## As2Se3 glass, reaction Se-Se + H2 → Se-H + H-Se of one molecule with one Se-Se bond, at one 2.37 Å bond picked for a low product, with the attacked Se bonded to 1 Se and 1 As, and the leaving Se to 1 Se and 1 As at an angle of 97° to the bond
r2SCAN+rVV10 results
remark: this method missed its lab check on reaction energies; a learned potential made the glass
G(products) − G(reactants) at 25 °C with each gas at 1 bar: 0.37 eV
G(products) − G(reactants) at 400 °C with each gas at 1 bar: 0.75 eV
G(products) − G(reactants) at 900 °C with each gas at 1 bar: 1.24 eV

## InGaZnO4 glass, reaction Ga-O + HCl → Ga-Cl + H-O of one molecule with one Ga-O bond, typical 1.92 Å bond, attacked Ga [5 O], leaving O [1 Ga, 2 Zn, 1 In, 102°, 105° and 109° to the bond]
r2SCAN+rVV10 results
remark: this method missed its lab check on reaction energies; a learned potential made the glass; other bonds change too; the search is unsure in glasses with a metal; the molecule falls apart with no barrier; the attacked bond doesn't fully break; includes a lasting rearrangement of the glass
G(products) − G(reactants) at 25 °C with each gas at 1 bar: 1.58 eV
G(products) − G(reactants) at 400 °C with each gas at 1 bar: 2.19 eV
G(products) − G(reactants) at 900 °C with each gas at 1 bar: 2.99 eV